* clean Cu(100) surface, surface Cu atom (bonded to H and 8 Cu; level with the adsorbate-free surface's top heavy atom; one of 4 alike) beside the adsorbed product of the step NH3 → NH2* + H* (NH3 dissociates at a bond to H), θ = 0.99 nm⁻²: RPBE ΔSCF on r2SCAN+rVV10 geometries (remark: the product may have lower forms) Cu 2p3/2 BE (vs. EF, one-point calibration to experiment) 932.62 eV, Cu 2p3/2 BE shift from the substrate signal -0.20 eV
* bare Cu2O(111) surface, surface Cu atom (bonded to O, and to Cl of the adsorbate; 0.7 Å below the adsorbate-free surface's top heavy atom; Cu-O 1.89 Å, Cu-adsorbate Cl 2.24 Å) beside reacted SiCl4 (split into Cl3Si (on Cu and O) and Cl (on Cu)), θ = 0.81 nm⁻²: HSE06 ΔSCF on r2SCAN+rVV10 geometries (remark: its lab check passed, but had no case like this; another termination may be more stable; the surface is metastable, as it has a lower form; includes a rearrangement of the slab; its calibration, in a metal, may not carry over; other products may be lower; less sure for a transition metal in a compound) Cu 2p3/2 BE (vs. E_vac of the adsorbate-free surface, one-point calibration to experiment) 937.95 eV